r²SCAN+rVV10 run on AgIn5Se8 (P-42m), at 600 K finished: upper cut-off frequency enclosing 50% of the integrated spectral thermal conductivity κ(ω) for 100 nm grains = 36 cm-1, upper cut-off frequency enclosing 90% of the integrated spectral thermal conductivity κ(ω) for 100 nm grains = 69 cm-1